Calculated properties

the Σ25 (534)[11-2] symmetric tilt grain boundary in CsCl-type NiAl / r2SCAN meta-GGA (remark: not checked against measurements) / grain boundary energy: 1.181 J m-2 / interfacial excess volume per unit area: 0.29 Å
twin boundary on (43-73) in hcp Ru / GGA-PBEsol (remark: the same calculation in r2SCAN missed its lab check; a lower structure may exist; may depend on the cell's size) / grain boundary energy: 2.139 J m-2
asymmetric Σ9 (11 11 -1)/(-1-11) grain boundary with tilt axis [1-10] in face-centered cubic rhodium / GGA-PBEsol (remark: the same calculation in r2SCAN missed its lab check) / grain boundary energy: 1.459 J m-2
Σ9 (221)[1-10] symmetric tilt grain boundary in diamond-cubic Si / HSE06 hybrid DFT (remark: not checked against measurements) / grain boundary energy: 0.212 J m-2
Σ39 (752)[-111] symmetric tilt grain boundary in CsCl-type RuAl / GGA-PBEsol (remark: not checked against measurements) / grain boundary energy: 1.660 J m-2
the Σ83 (119)[1-10] symmetric tilt grain boundary in diamond-cubic C / r2SCAN meta-GGA (remark: not checked against measurements; a lower structure may exist) / grain boundary energy: 3.471 J m-2 / grain boundary excess volume per unit area: 0.17 Å
the (332)[1-10] symmetric tilt grain boundary in θ-CuAl2 / GGA-PBEsol (remark: not checked against measurements; sensitive to the k-points) / grain boundary energy: 0.216 J m-2
Σ37 (610)[001] symmetric tilt grain boundary in fcc Cu / r2SCAN meta-GGA (remark: this method missed its lab check) / grain boundary energy: 0.888 J m-2 / interfacial excess volume per unit area: 0.17 Å
the Σ57 (227)[1-10] symmetric tilt grain boundary in fcc Al / GGA-PBEsol (remark: the same calculation in r2SCAN missed its lab check) / grain boundary energy: 0.391 J m-2
(-201) twin interface in beta-Ga2O3 / HSE06 hybrid DFT (remark: not checked against measurements) / grain boundary energy: 0.254 J m-2
Σ = 3 (44-5)/(-2-27)[1-10] asymmetrical tilt boundary in CsCl-type IrAl / RPBE (remark: not checked against measurements) / grain boundary energy: 0.696 J m-2
Σ3 (112)[1-10] symmetric tilt grain boundary (coherent twin) in bcc Ta / r2SCAN meta-GGA (remark: this method missed its lab check) / grain boundary energy: 0.256 J m-2 / interfacial excess volume per unit area: 0.04 Å